crystal & space group & system & method & result \\
\hline
MnFe$_2$Pt$_2$Ni$_5$ & P4/mmm, no. 123 & - & BEEF-vdW & DOS near E$_F$ (about ±0.2 eV) 1.151 states/eV per atom; spin polarization near the Fermi level -35.14 %; highest spin magnetic moment among all atomic sites 3.347 μ_B \\
NaScSe$_2$ & P3m1, no. 156 & - & r²SCAN & V/N 25.5 Å^3/atom \\
half-Heusler HfPtPb & - & - & DD-RSH-CAM & calculated minimum vertical band gap 1.587 eV \\
S$_2$As$_2$O$_9$ & P2$_1$/c, no. 14 & external pressure of 2 GPa & r²SCAN+D3(BJ) & lowest optical-branch frequency at the BZ center (negative for an imaginary mode) 30.45 1/cm \\
AlSBr & R3m, no. 160 & - & HSE06+D3 & V/N 25.4 Å^3/atom \\
ScMnPb & P4/nmm, no. 129 & in the ScMnGe lattice & PBEsol+DMFT & largest lasting magnetic moment of any d shell in the paramagnetic regime 2.300 μ_B; largest instantaneous d-shell moment m$_{inst}$ 2.829 μ_B \\
ordered Mg$_{0.5}$Cd$_{0.5}$Sn$_2$O$_3$ & Pm, no. 6 & biaxial ε$_∥$ = -1%, (001) plane & r²SCAN+D3(BJ) & total energy per atom referenced to zero strain 0.743 meV/atom; average in-plane stress (σ$_{xx}$ + σ$_{yy}$)/2 (tensile > 0) -0.527 GPa \\
CS2 & Pbcn & at 6 GPa & HSE06+D3(BJ) & V/N 18.5 Å^3/atom \\
Ag$_2$Al & Cmmm, no. 65 & under uniaxial strain of +1% in the [010] direction & GGA-PBEsol & V/N 16.1 Å^3/atom \\
C$_{12}$Cl$_8$N$_4$Se$_2$ & C2/m, no. 12 & - & r²SCAN+D4 & formation energy 0.26 eV atom⁻¹ \\
C$_4$Te$_6$ & P2$_1$/c, no. 14 & - & HSE06+D3(BJ) & calculated energy gap 0.94 eV \\
Ca2MgPt4Ge3 & P-4m2 & - & r²SCAN & DOS near E$_F$ (about ±0.2 eV) 0.544 states/eV per atom; elastic constant C$_{11}$ 126.8 GPa; elastic constant C$_{12}$ 77.73 GPa; elastic constant C$_{13}$ 111.2 GPa; elastic constant C$_{33}$ 161.0 GPa; elastic constant C$_{44}$ 38.52 GPa \\